Calculated properties

According to DFT-r2SCAN, a Zn atom (bonded to 5 O; 3.75 Å from the defect) at interstitial H (charge -1; as H on metal; nearest metals Zn at 1.6 Å, Zn at 1.7 Å, Zn at 2.0 Å, Zn at 2.6 Å and Zn at 3.4 Å) in amorphous In-Zn oxide (In:Zn = 1:3) (remark: such values missed their lab check; a learned potential made the glass; usually not the lowest form at this charge; the sign means little, as η is near 1) has a zinc-67 quadrupolar coupling C_Q of -16.7 MHz and a η_Q of 0.93.

At the HSE06 on r2SCAN geometries level, a Zn atom (bonded to 4 O; 2.67 Å from the defect) at interstitial H (charge +1; as a hydroxyl; nearest metals In at 2.3 Å, In at 2.5 Å, In at 2.6 Å, Zn at 2.7 Å and In at 2.8 Å) in amorphous In-Ga-Zn oxide (In:Ga:Zn = 3:2:1) (remark: such values missed their lab check; a learned potential made the glass) shows a zinc-67 quadrupolar coupling C_Q of -20.2 MHz.

At the DFT-r2SCAN level, a Zn atom (bonded to 4 O at 1.92 to 2.02 Å) in amorphous In-Ga-Zn oxide (In:Ga:Zn = 3:1:1) (defect-free, quenched sample 5) (remark: such values missed their lab check; a learned potential made the glass) shows a zinc-67 quadrupolar coupling C_Q of -18.7 MHz and a η_Q of 0.34.

According to HSE06 on r2SCAN geometries, a Zn atom (bonded to 3 O and 1 H; to 4 O without the defect; 1.65 Å from the defect) at an O vacancy holding one H (charge +1; as H on metal; the missing O was bonded to 3 Zn; nearest metals Zn at 1.7 Å, Zn at 1.8 Å, Zn at 2.7 Å, Zn at 2.9 Å and Zn at 3.2 Å) in amorphous InZnO_x (In/Zn = 1/2) (remark: such values missed their lab check; a learned potential made the glass) has a zinc-67 quadrupolar coupling C_Q of 11.1 MHz.